{"compound": "InGaZnO₄ (amorphous, quench rate = 3 K/ps)", "system": "Ga atom (with a share of the trapped electrons; neighbours O at 1.84, 1.87 and 1.89 Å; nearest metal In at 2.82 Å; 1.68 Å from the defect) at an O vacancy (charge 0; the missing O was bonded to 1 In and 2 Ga; nearest metals Ga at 1.7 Å, In at 1.9 Å, Ga at 2.4 Å, In at 3.3 Å and Ga at 3.4 Å)", "method": "LAK on r²SCAN geometries", "remark": "such values missed their lab check; a learned potential made the glass; the sign means little, as η is near 1", "nuclear quadrupole coupling constant C_Q of ⁷¹Ga [MHz]": 11.5, "asymmetry parameter of the nuclear quadrupole interaction": 0.83}
{"compound": "amorphous gallium zinc oxide with an atomic Ga:Zn ratio of 5:1", "system": "Ga atom (bonded to 4 O at 1.82 to 1.86 Å) (the higher in coupling of 2 such), no defects, quench #2", "method": "r²SCAN", "remark": "such values missed their lab check; a learned potential made the glass", "nuclear quadrupole coupling constant C_Q of ⁷¹Ga [MHz]": 14.1, "asymmetry parameter of the nuclear quadrupole interaction": 0.72}
{"compound": "amorphous indium gallium oxide with an atomic In:Ga ratio of 1:5", "system": "Ga atom (with a share of the trapped electrons; neighbours O at 1.84, 1.90 and 1.94 Å; nearest metal Ga at 2.55 Å; 4.61 Å from the defect) at an O vacancy holding one H (charge -1; as H on metal; the missing O was bonded to 3 Ga; nearest metals Ga at 2.1 Å, Ga at 2.2 Å, Ga at 2.3 Å, Ga at 3.1 Å and Ga at 3.7 Å)", "method": "HSE06 on r²SCAN geometries", "remark": "such values missed their lab check; a learned potential made the glass; metals trap two of the electrons, and in HSE06 such forms are almost never as stable as charge +1; includes a lasting rearrangement of the glass; the sign means little, as η is near 1", "nuclear quadrupole coupling constant C_Q of ⁷¹Ga [MHz]": -17.9, "asymmetry parameter of the nuclear quadrupole interaction": 0.99}
{"compound": "amorphous indium gallium oxide with an atomic In:Ga ratio of 1:1", "system": "Ga atom (bonded to 4 O; to 5 O without the defect; 3.30 Å from the defect) at interstitial H (charge -1; as a hydroxyl; nearest metals Ga at 2.5 Å, In at 2.7 Å, Ga at 2.8 Å, In at 3.1 Å and Ga at 3.3 Å)", "method": "LAK on r²SCAN geometries", "remark": "such values missed their lab check; a learned potential made the glass; it may ionize in a larger cell; metals trap two of the electrons, and in HSE06 such forms are almost never as stable as charge +1; includes a lasting rearrangement of the glass", "nuclear quadrupole coupling constant C_Q of ⁷¹Ga [MHz]": -15.8}
{"compound": "amorphous In-Ga-Zn oxide (In:Ga:Zn = 4:2:3)", "system": "Ga atom (bonded to 4 O at 1.82 to 1.88 Å), defect-free, quenched sample 2", "method": "r²SCAN", "remark": "such values missed their lab check; a learned potential made the glass", "nuclear quadrupole coupling constant C_Q of ⁷¹Ga [MHz]": 21.2, "asymmetry parameter of the nuclear quadrupole interaction": 0.57}
{"compound": "amorphous oxide with a metal composition of In:Ga:Zn = 1:3:2", "system": "Ga atom (bonded to 4 O; 3.75 Å from the defect) at interstitial H (charge -1; as H on metal; nearest metals Ga at 1.6 Å, Ga at 2.5 Å, Zn at 2.8 Å, Zn at 2.9 Å and Zn at 3.4 Å)", "method": "r²SCAN", "remark": "such values missed their lab check; a learned potential made the glass; usually not the lowest form at this charge; includes a lasting rearrangement of the glass", "nuclear quadrupole coupling constant C_Q of ⁷¹Ga [MHz]": -19.4, "asymmetry parameter of the nuclear quadrupole interaction": 0.62}
{"compound": "amorphous Ga2O3", "system": "Ga atom (with a share of the trapped electrons; neighbours O at 1.92, 1.95 and 1.97 Å; nearest metal Ga at 2.36 Å; 2.71 Å from the defect) at an O vacancy holding one H (charge -1; as H on metal; the missing O was bonded to 3 Ga; nearest metals Ga at 1.7 Å, Ga at 1.9 Å, Ga at 2.2 Å, Ga at 2.7 Å and Ga at 3.2 Å)", "method": "HSE06 on r²SCAN geometries", "remark": "such values missed their lab check; a learned potential made the glass; metals trap two of the electrons, and in HSE06 such forms are almost never as stable as charge +1; the sign means little, as η is near 1", "nuclear quadrupole coupling constant C_Q of ⁷¹Ga [MHz]": 20.0, "asymmetry parameter of the nuclear quadrupole interaction": 0.97}
{"compound": "amorphous In-Ga-Zn oxide (In:Ga:Zn = 2:2:1)", "system": "Ga atom (bonded to 5 O at 1.86 to 2.06 Å) (the highest in coupling of 3 such), defect-free, quenched sample 5", "method": "HSE06 on r²SCAN geometries", "remark": "such values missed their lab check; a learned potential made the glass", "nuclear quadrupole coupling constant C_Q of ⁷¹Ga [MHz]": 3.2}